First-principles data

compound	space group	functional	shear modulus [GPa]	Young's modulus [GPa]	Poisson ratio	density [g/cm³]	hydrostatic bulk modulus [GPa]	universal anisotropy index
Y5Pd2Zn	I4/mcm	DFT-r2SCAN	15.3	42.3	0.39	5.97	61.3	1.2
Mn2NiPd6	Fmmm	DFT-r2SCAN	57.4	154	0.34	10.4	159	1.7
AgSTeY	R-3m	r2SCAN+rVV10	20.6	55.9	0.36	5.83	65.5	0.56
C2Co3O10Se2	C2/m	r2SCAN+U	28.8	76.3	0.32	4.12	67.2	2.8
AgBaF6Mg	C2/m	DFT-r2SCAN	24.8	64.7	0.30	4.77	49.4	1.0
C2S2ScTi3	P3m1	DFT-r2SCAN	132	317	0.20	4.39	173	0.03
Al2Ni3Pt3	Pmmm	DFT-r2SCAN	103	268	0.30	13	220	0.57
Rb2CoF4	I4/mmm	r2SCAN+U	20.3	53.3	0.31	4.33	47.2	0.87
CaIrZn4	Pmma	DFT-r2SCAN	30.6	79.8	0.31	7.54	68.6	0.38
BaMnPr2S5	I4/mcm	DFT-r2SCAN	32.5	83.0	0.28	4.82	61.9	0.08
AuCFeY2	P4/mmm	DFT-r2SCAN	58.8	150	0.27	7.93	109	0.83
Sc5Ni4Ir	P4/mmm	DFT-r2SCAN	54.7	143	0.31	6.85	127	0.01